Simulation summary

## Ru(C6H6) adsorbate on Ru(10-15)
rev-vdW-DF2 results
remark: this method missed its lab check
formation energy (reference species: Ru(s), CH4(g), H2(g)): 4.06 eV

## free pair of neutral boron and scandium atoms, lowest electronic state found, spin-unrestricted
scalar-relativistic LDA results
remark: unlike r2SCAN's
excess of α over β electrons at an interatomic distance of 0.15 Å: 0.00
excess of α over β electrons at an interatomic distance of 0.2 Å: 0.00

## transition state in the aqueous cleavage of the V-O bond of VO(OH)2-OVO(OH)2 (a cluster model of V2O5) by water, 3 further explicit waters, in pure water, hydrolysis; at this point: V-O breaks
ωB97M-V/SMD//B3LYP-D4 results
Wiberg bond order (WBO) of the vanadium–oxygen bond to the leaving group: 0.11
IAO charge on the central V atom: 1.42 e
IAO-derived partial atomic charge on the O being displaced: -0.71 e

## Si2N2O (space group Cmc21), vacancy of N next to a vacancy of Si, charge 0, spin 1/2, about C1 symmetry, nucleus: O with 2 Si at 1.63 Å, 2.62 Å from the atom with the most spin
r2SCAN on HSE06 geometries results
remark: in a test radical the isotropic part was over 25% off the all-electron value
a_iso(¹⁷O): -8.56 MHz
¹⁷O anisotropic HFCC A_aniso (A∥ = A_iso + 2A_aniso): -8.88 MHz

## β-trisilicon tetranitride (space group P63/m), point defect Cr_Si, in its lowest form at each charge
DD-r2SCAN results
remark: not checked against measurements
acceptor level (0/-) above E_v: 2.92 eV
linear pressure coefficient of ε(0/-1) − E_VBM: 19 meV/GPa
pressure coefficient of the depth of the (0/-1) charge transition level below the conduction band edge: -5 meV/GPa

## pre-abstraction complex for TaBr5 + CH3 → TaBr4 + CH3Br (gas phase), doublet
PBE0-D3(BJ)//ωB97X-D3(BJ) results
remark: not checked against measurements; strong spin-orbit coupling is left out
H_rel (298 K, separated reactants as zero): -24.6 kJ/mol

## amorphous HfO2 with 6.7 OH per nm², after adsorbing 5.0 HF per nm², reaction HF(g) → HF(surface, split or whole), 1.20 nm² cell
rev-vdW-DF2//r2SCAN+rVV10 results
remark: not checked against measurements; a rebuilt layer, which a real surface needn't reach; one patch of a glass that a learned potential made
mean reaction energy between zero coverage and this coverage: -1.30 eV
average reaction energy from 3.3 per nm² to this coverage: -1.15 eV

## CpH adsorbed on bare NiAl(110), coverage 1.08 per nm², intact
r2SCAN+rVV10 results
deformation energy of the surface: 0.52 eV
distortion energy of the adsorbate, E_dist,ads: 1.73 eV
interaction energy of adsorbate and substrate frozen in their adsorbed geometries: -3.15 eV
non-local dispersion part of the adsorption energy: -0.47 eV

## silicon (001) (clean, 2x1 reconstruction), band of the bend of GeH bonded to three Si (2 modes per cell) at the reacting site after the step SiH3CH3(g) → SiH2CH3* + H* (at neighbouring atoms of two dimers in one row (bare Ge and bare Ge)), 2.4 nm² cell
GGA-PBEsol results
remark: not checked against measurements; the product may have lower forms; rough, from few k-points
integrated IR absorption intensity per cell, summed over both in-plane polarisations: 410 km/mol

## the aqueous reaction H3PO4 + Sn(OH)3(OGa(OH)2(H2O)) → Sn(OH)3(OP(O)(OH)2) + Ga(OH)3(H2O), undissociated molecules at 1 mol/L in pure water, no explicit solvent
PBE0-D3(BJ)/SMD//B3LYP-D4 results
remark: checked against only a few measurements
ΔG at 25 °C: -5.0 kJ/mol

## RhSi (space group P213), free-standing 1.06 nm diameter [100] nanowire, 32 atoms per repeat, as Rh16Si16, 300 K, current along the wire
r²SCAN results
remark: not checked against measurements
G_ball: 2.93 G₀
specific ballistic conductance G_b/A: 0.259 ×10¹⁵ S/m²
(G_bal/A)/(G_bal/A)_bulk: 2.70
conductivity relative to bulk at the same constant relaxation time: 2.16

## m-zirconium oxide, V_Zr–Si_Zr, in the lowest form on its migration path
HSE results
remark: a rival form or path lies close; not checked against measurements
minimum eigenvalue of the elastic dipole tensor P(q = -4), electron chemical potential at the VBM (positive for a defect that expands the host): 0.3 eV
P_2 (principal elastic dipole components ordered P_1 ≤ P_2 ≤ P_3, positive = expansive), q = -4, E_F = E_VBM: 7.9 eV
largest principal value of the elastic dipole tensor in charge state -4 with the Fermi level at the VBM (positive for lattice expansion): 21.3 eV

## aqueous conversion of [Fe(NO3)(H2O)5]⁺ (octahedral, quintet, ligand bound by 1 O) to [Fe(NO3)(H2O)4]⁺ (octahedral, quintet, ligand bound by 2 O), balanced by liquid water; ligand, in any protonation state: nitrate
PBE0-D3(BJ)/SMD//B3LYP-D4 with no outer waters results
remark: not checked against measurements
ΔG°(25 °C): 7.4 kJ/mol

## am-InGaZnO4, Ga atom (bonded to 4 O; 3.65 Å from the defect) at interstitial H (charge -1; as a hydroxyl; nearest metals Ga at 2.5 Å, Zn at 2.7 Å, In at 3.0 Å, In at 3.2 Å and Zn at 3.6 Å)
LAK on r2SCAN geometries results
remark: such values missed their lab check; a learned potential made the glass; metals trap two of the electrons, and in HSE06 such forms are almost never as stable as charge +1; includes a lasting rearrangement of the glass
nuclear quadrupole coupling constant C_Q of ⁷¹Ga: -9.4 MHz

## Si dangling-bond defect with one Si-O and two Si-Si back bonds near the interface between the HfO2/SiO2 gate dielectric and Si(001) (model 2), 0.6 Å into the Si from interface 4, the lower (001) face of Si against SiO2
TASK results
remark: one site in one model; one charge is only metastable; the same calculation in HSE06 failed its lab check
ε(+1/0) − E_VBM, Si: -0.22 eV

## clean NiO(100), reaction Ni* + 2 CH3OH(g) → Ni vacancy holding 2 H + Ni(OCH3)2(g) at a top Ni atom (originally bonded to 5 O), 1.38 nm² cell
rev-vdW-DF2//r2SCAN+rVV10 results
remark: r2SCAN+rVV10 missed its lab check on which materials etch
ΔE_rxn per atom removed (overall reaction): 1.27 eV